CHGNet 0.3.0 (machine-learned potential) run on Pt8SeS7 in P1, #1, +0.8% strain applied along the [010] axis finished: total energy per atom referenced to zero strain = 0.167 meV atom⁻¹, applied uniaxial stress (σ > 0 for tension) = 0.343 GPa
PET-OMat-S (machine-learned potential) run on TaRhCo2 intermetallic in P4/mmm, #123, (100) in-plane biaxial strain of -2% finished: total energy per atom referenced to zero strain = 12.16 meV atom⁻¹, mean in-plane stress σ∥ (positive = tensile) = -7.724 GPa
HSE12 run on Mg3Pd4Ga2 intermetallic in P-3m1, #164, (0001) in-plane biaxial strain of +1.2% (remark: doubtful) finished: total energy per atom referenced to zero strain = 3.347 meV atom⁻¹
HSE06 run on tungsten oxide (W2O5) in C2/c, #15, (001) in-plane biaxial strain of -2% finished: total energy per atom referenced to zero strain = 10.96 meV atom⁻¹, mean in-plane stress σ∥ (positive = tensile) = -7.296 GPa
PET-MAD-S 1.6 (machine-learned potential) run on zirconium titanium molybdenum nitride (ZrTi2MoN4) in R3m, #160, (0001) in-plane biaxial strain of -1% finished: total energy per atom referenced to zero strain = 1.894 meV atom⁻¹, mean in-plane stress σ∥ (positive = tensile) = -3.019 GPa
vdW-DF3-opt1 run on hafnium germanide (Hf2Ge) in I4/mcm, #140, -3% strain applied along the [110] axis finished: total energy per atom referenced to zero strain = 12.47 meV atom⁻¹, applied uniaxial stress (σ > 0 for tension) = -6.896 GPa
SevenNet-0 (machine-learned potential) run on Pt3In intermetallic in I4/mmm, #139, +2.4% strain applied along the [110] axis finished: total energy per atom referenced to zero strain = 3.701 meV atom⁻¹, applied uniaxial stress (σ > 0 for tension) = 2.650 GPa
SevenNet-l3i5 (machine-learned potential) run on SrSbAsO6 in P312, #149, under +3% shear between [1-100] and [0001] finished: total energy per atom referenced to zero strain = 1.483 meV atom⁻¹, shear stress = 1.128 GPa
EAM (force field) run on Ag5Au2 intermetallic in C2/m, #12, +2% (100) biaxial strain, out-of-plane dimension fixed finished: total energy per atom referenced to zero strain = 9.684 meV atom⁻¹, mean in-plane stress σ∥ (positive = tensile) = 4.285 GPa
PBEsol run on chalcopyrite-type SnZnSb2, (110) in-plane biaxial strain of -3% finished: total energy per atom referenced to zero strain = 16.61 meV atom⁻¹, mean in-plane stress σ∥ (positive = tensile) = -2.886 GPa
SevenNet-0 (machine-learned potential) run on Ni3In4Sn intermetallic in P4mm, #99, +2.25% strain applied along the [110] axis finished: total energy per atom referenced to zero strain = 1.344 meV atom⁻¹, applied uniaxial stress (σ > 0 for tension) = 1.011 GPa
Stillinger-Weber (force field) run on MoWS3Te, 2D sheet, ε_biax = +3.2% in plane finished: total energy per atom referenced to zero strain = 22.53 meV atom⁻¹, avg. in-plane σ2D (tension > 0) = 3.459 N/m